Simulation summary

ωB97M-V//ωB97X-D3(BJ) run on gaseous HfOI2, name: diiodooxohafnium finished: energy change on structural relaxation of the cation after vertical ionization = -0.69 eV, anion relaxation energy (E_relaxed − E_neutral geometry) = -0.13 eV